Computed values

crystalline GaP (F-43m) containing 6.25 Mg_Ga impurities per hundred Ga sites (1.5×10²¹ cm⁻³), periodic dopants in the neutral charge state, lattice vectors of the r2SCAN-relaxed undoped host, spin-orbit effects omitted
functional: HSE06 on r2SCAN geometries
remark: not checked against measurements
hole–dopant scattering potential (rms matrix element × cell volume) for states 0.81 Å⁻¹ apart and 0.29 eV from the band edge: 54 eV Å³